formula  space group  system  method  remark  result
(110) surface of molybdenum with a 2×1 superstructure of oxygen in threefold hollows at half-monolayer coverage  -  surface Mo atom (bonded to 2 O and 10 Mo, and to N of the adsorbate; 1.0 Å below the adsorbate-free surface's top heavy atom; one of 2 alike) beside reacted Zr(NEtMe)4 (split into C9H24N3Zr (on Mo and O) and C3H8N (on Mo)), coverage 0.55 per nm²  r²SCAN on r²SCAN+rVV10 geometries  other products may be lower  Bader charge of Mo (ground state) 0.77 e; Bader charge of Mo (with the core hole, counting its charge) 0.31 e
TiAl  P4/mmm  L10 structure, in hydrostatic tension  PBEsol  -  hydrostatic tensile stress (at 12% mean linear strain) 20.6 GPa; hydrostatic tensile stress (at 14% mean linear strain) 21.3 GPa; hydrostatic tensile stress (at 16% mean linear strain) 21.5 GPa; hydrostatic tensile stress (at 18% mean linear strain) 21.4 GPa; hydrostatic tensile stress (at 20% mean linear strain) 21.0 GPa
gas-phase oxidative addition Ru(cod)(CO)2 + CH3CH2I → Ru(C2H5)(cod)I(CO)2  -  cod: 1,5-cyclooctadiene  ωB97M-V//ωB97X-D3(BJ)  -  Eckart tunneling factor at the highest transition state (100 °C) 1.2; Eckart tunneling factor at the highest transition state (200 °C) 1.1; Eckart tunneling factor at the highest transition state (300 °C) 1.1; Eckart tunneling factor at the highest transition state (400 °C) 1.1
TaN  P-62m  ε-phase structure, in tension along [2-1-10], other stresses relaxed  r²SCAN  -  strain energy (at 20.9% tensile strain) 520.3 meV/atom; strain energy (at 21.2% tensile strain) 531.4 meV/atom; strain energy (at 22.5% tensile strain) 518.8 meV/atom
Mg-doped rock-salt CaO (4 Mg replacing Ca in 16 formula units)  -  one quasi-random cell, stress-free, space group Cm, pseudocubic axes a ≤ b ≤ c  LDA  the same calculation in PBEsol on the r2SCAN+rVV10 structure missed its lab check  optical permittivity along a 3.77; optical permittivity along b 3.77; optical permittivity along c 3.78
amorphous Ga-Zn oxide (Ga:Zn = 1:2)  -  Ga atom (bonded to 5 O; 3.76 Å from the defect) at an O vacancy (charge +2; the missing O was bonded to 4 Zn; nearest metals Zn at 1.9 Å, Zn at 2.1 Å, Zn at 2.4 Å, Zn at 3.0 Å and Zn at 3.3 Å)  LAK on r²SCAN geometries  such values missed their lab check; a learned potential made the glass  quadrupole coupling C_Q of ⁷¹Ga 21.2 MHz
bare amorphous InGaZnO4  -  band of the symmetric Zn-C stretch of CH3 bonded to two Zn (one mode per cell) at the reacting site after the step AlMe2* → AlMe* + Me* (earlier: AlMe3 monomer dissociates at its bond to Me), 1.2 nm² cell  PBEsol  not checked against measurements; one small patch, and a learned potential made the glass; the product may have lower forms; rough, from few k-points  infrared intensity (per cell, summed over both in-plane directions) 5.2 km/mol
Si3Ge (P-4m2) doped with indium to 1.9×10²⁰ cm⁻³ (0.521% of the silicon sites)  -  ordered alloy, periodic array of neutral dopants, site beside 2 Si and 2 Ge, at the undoped r2SCAN lattice, site symmetry mm2, no spin-orbit coupling  TASK on r²SCAN geometries  not checked against measurements; another form is close in energy, and other methods may prefer it  shift on doping of the lowest level into which the valence band edge splits -0.225 eV; spectral weight of the lowest level into which the valence band edge splits 15 %; shift on doping of the second-lowest level into which the valence band edge splits 0.077 eV; spectral weight of the second-lowest level into which the valence band edge splits 84 %
the reaction CH3C(O)2CHC(CH3)O* + O* → CH3C(O)2CHC(CH2)O* + OH* on Rh(100)  -  -  RPBE//rev-vdW-DF2  a lower path, on which other bonds change too, may exist  activation barrier from the separately adsorbed reactants 1.04 eV
gaseous Zr(tBu)(OMe)2  -  name: (tert-butyl)dimethoxozirconium  ωB97M-V//ωB97X-D3(BJ)  not checked against measurements  adiabatic electron affinity 0.24 eV
N vacancy near the interface of Si3N4 on the polar faces of Al0.25Ga0.75N  -  1.4 Å into the Al0.25Ga0.75N from interface 1, the metal face, (0001), of Al0.25Ga0.75N against Si3N4, at a site bonded to 4 Ga  TASK  one site in one model; one charge is only metastable; the same calculation in HSE06 missed its lab check  transition level above valence band of Al0.25Ga0.75N (+2/+1) -0.02 eV
a bilayer of PtSSe (Se-Pt-S from the bottom) on PtS2 in AbC BaC stacking  -  sites lettered from the bottom, anions in capitals, strained to a common lattice  HSE06-D3(BJ) on r²SCAN+rVV10 geometries  not checked against measurements; sensitive to the layer spacing, which this method didn't relax  energy relative to AbC AcB stacking 17.83 meV per unit cell
a-InGaZnO (In:Ga:Zn = 5:1:6)  -  Zn atom (neighbours O at 1.90, 1.95, 1.99 and 2.09 Å; nearest metal Zn at 2.89 Å; 2.65 Å from the defect) at interstitial H (charge +1; as a hydroxyl; nearest metals Zn at 2.5 Å, Zn at 2.5 Å, Zn at 2.5 Å, Zn at 2.6 Å and Zn at 2.8 Å)  LAK on r²SCAN geometries  such values missed their lab check; a learned potential made the glass; includes a lasting rearrangement of the glass  quadrupole coupling C_Q of ⁶⁷Zn 22.9 MHz; field-gradient asymmetry η 0.61
Sn on In's site near the interface of amorphous HfO2 on amorphous In3GaZn2O8  -  0.9 Å into the amorphous In3GaZn2O8 from interface 2, at a site bonded to 6 O, Fermi level at the VBM of amorphous In3GaZn2O8, against grey Sn and tetragonal In  r²SCAN  one site in one model; not checked against measurements  formation energy (charge +1) -1.15 eV
Mn_Sc substitutional defect at the Al3Sc(111)/Ru(0001) coincidence-lattice interface  -  one solute atom per 0.87 nm², matched at 3:13 surface cells, rotated by 16.1°, Ru strained by 2.7% and 2.7%  r²SCAN  this method missed its lab check; an idealized interface, with no sites tried inside the Ru; the conductor would break within itself first  Rice-Wang change in the work of separation per solute atom (negative if embrittling) (solute on the Al3Sc fracture surface) 0.20 eV; change in the work of separation per area (solute on the Al3Sc fracture surface) 0.04 J/m²
F-terminated α-cristobalite SiO2(101) (4.9 F nm⁻²)  -  etch step (*O)SiF3 + CF3(g) → *O• + SiF3(CF3)(g) (CF3• breaking the last Si-O back bond, from the Si side; once the site has reacted with 2 HF), 1.63 nm² cell  transition-state theory on HSE06-D3(BJ)//r²SCAN+rVV10  this method missed its lab check on barriers; a lower path may exist; semilocal DFT tends to lower or remove radicals' barriers; the products lie above the transition state  log10 of the rate of crossing the barrier in s⁻¹ (from the gas at 1 Torr, per free site, 25 °C) -43.2; log10 of the rate of crossing the barrier in s⁻¹ (from the gas at 1 Torr, per free site, 250 °C) -23.9; log10 of the rate of crossing the barrier in s⁻¹ (from the gas at 1 Torr, per free site, 600 °C) -13.5